- CuAu2Zn3 in P4/mmm: r2SCAN+rVV10 formation energy -0.18 eV/atom
- Cu$_{2}$C in Fm-3m: DFT-LDA formation energy 0.94 eV/atom
- TaAgAl in P4/nmm: HSE (remark: doubtful: it includes the strain energy of another functional's geometry) formation energy -0.09 eV/atom
- Au$_{2}$Ag$_{3}$ in C2/m: r²SCAN formation energy -0.07 eV/atom
- Hf$_{3}$Sc$_{2}$Zn in P4/mmm: HSE formation energy 0.01 eV/atom
- Heusler HfRh$_{2}$Al: GGA-PBEsol formation energy -1.02 eV/atom
- TiZrGe$_{2}$Si$_{2}$ in F222: r²SCAN formation energy -0.45 eV/atom
- AgRhSnS4 in Imma: r²SCAN formation energy -0.57 eV/atom
- Y$_{3}$InO in Pm-3m: HSE formation energy -1.50 eV/atom
- InAl$_{4}$PSb$_{4}$ in I-4: optB86b-vdW formation energy -0.21 eV/atom
- ZnAlCl4 in P-1: SevenNet-l3i5+D3(BJ) (machine-learned potential) formation energy -1.37 eV/atom
- Ba$_{2}$Sr$_{2}$InGa$_{3}$Al$_{4}$ in I4mm: PET-OMat-S (machine-learned potential) formation energy -0.37 eV/atom
- Rb$_{3}$NbO$_{4}$ in I4/mmm: MACE-MPA-0 (machine-learned potential) formation energy -1.66 eV/atom
- NbAl in P2$_{1}$/m: r²SCAN formation energy -0.35 eV/atom
- NbNi$_{2}$Al in P6$_{3}$/mmc: SevenNet-0 (machine-learned potential) formation energy -0.44 eV/atom
- Li$_{2}$CdSiSeS$_{2}$Te in P1: GGA-PBEsol formation energy -0.81 eV/atom
- MgTiZn in P4/nmm: GGA-PBEsol formation energy -0.10 eV/atom
- MgLi$_{2}$SiSe$_{4}$ in I-42m: PET-OMAD-S (machine-learned potential) formation energy -0.96 eV/atom
- LaRu$_{2}$SiAs in I4mm: MS-PBEl formation energy -0.86 eV/atom
- CuZrGe in I4/mmm: GGA-PBEsol formation energy -0.67 eV/atom
- CaSrSTe in R3m: RPA@r2SCAN formation energy -2.19 eV/atom
- chalcopyrite BeSiAs$_{2}$ in I-42d: PET-OMAD-S (machine-learned potential) formation energy -0.20 eV/atom
- SrCa$_{2}$N$_{2}$ in P-3m1: PET-OMat-S+D3(BJ) (machine-learned potential) formation energy -0.84 eV/atom
- FeGa$_{2}$Si in P6$_{3}$/mmc: GGA-PBEsol formation energy -0.17 eV/atom
- Sc$_{2}$NbAlC in P4/mmm: rev-vdW-DF2 (remark: doubtful: it includes the strain energy of another functional's geometry) formation energy -0.52 eV/atom
- Ti$_{4}$ZnInO$_{2}$ in P-6m2: SOGGA formation energy -1.41 eV/atom
- ZrNbAl$_{4}$ in F-43m: RPA@r2SCAN formation energy -0.44 eV/atom
- Sc4Pd3PtBi4 in P-43m: r²SCAN formation energy -0.96 eV/atom
- Si$_{2}$SeO$_{3}$ in C2: rSCAN (remark: doubtful: it includes the strain energy of another functional's geometry) formation energy -2.34 eV/atom
- Mg$_{3}$Hg$_{2}$ZnS$_{6}$ in P3m1: MS0 formation energy -0.97 eV/atom
- La$_{2}$YCd in P4/mmm: HSE formation energy -0.12 eV/atom
- Ti$_{2}$Au$_{2}$NiCuZn$_{2}$ in P-4m2: GGA-PBEsol formation energy -0.31 eV/atom